Crystal, Space group, Functional, Remark, K_0 [GPa]
orthorhombic Al5As2P2Sb, "Imm2, orthorhombic", r²SCAN, -, 76
tetragonal Sc2HfIn, "P4/mmm, tetragonal", PET-OMat-S (machine-learned potential), -, 71
Cr3Au5, Cmmm, GGA-PBEsol, not the ground state, 138
monoclinic ordered Na0.75Li0.25N3, "C2/m, monoclinic", PET-MAD-S 1.6 (machine-learned potential), -, 27
orthorhombic VSnO4, "Cmmm, orthorhombic", vdW-DF2, -, 183
tetragonal Rh5CuAl4, "P4/mmm, tetragonal", GGA-PBEsol, -, 212
orthorhombic Ca2SnTe3, "Immm, orthorhombic", PBE0, -, 41
orthorhombic TiTa6W5, "Immm, orthorhombic", GGA-PBEsol, -, 242